Simulation summary

PbSi5 [P3m1] | RPBE | formation energy from the elements 0.23 eV per atom
SnGeSSe [R3m] | PBEsol (remark: doubtful: it relaxed to a cell whose proportions differ from the given one's by over 8%) | formation energy from the elements -0.35 eV per atom